the reaction CH2CH* + O* → CH2C* + OH* on Ru(10-15) was studied in harmonic transition-state theory on rev-vdW-DF2 (remark: this method missed its lab check on barriers), where its log10 of the forward rate constant in s⁻¹ at 200 °C, per site at unit coverages equals -0.7, its log10 of the forward rate constant in s⁻¹ at 300 °C, per site at unit coverages equals 1.8, its log10 of the forward rate constant in s⁻¹ at 400 °C, per site at unit coverages equals 3.5 and its log10 of the reverse reaction rate per site in s⁻¹ at unit coverages and 300 °C equals -0.6.
Within harmonic transition-state theory on RPBE//rev-vdW-DF2, MoBr4* → MoBr3* + Br* on Mo(321) (remark: it probably has a faster way to split; further bonds break past the saddle) is found to have a log10(k1/s⁻¹), forward step, T = 200 °C of 11.7, a log10(k1/s⁻¹), forward step, T = 300 °C of 11.9, a log10(k1/s⁻¹), forward step, T = 400 °C of 12.0, a log10 of the reverse reaction rate per site in s⁻¹ at unit coverages and 300 °C of 7.0 and a log10 of the reaction probability per gas-surface collision at 300 °C of 0.0.